Calculated properties

WC-type tantalum nitride by PBE -> formation enthalpy -1.16 eV per atom [measured: TaN (phase not stated): formation enthalpy = -58.2 kcal/mol (298 K)]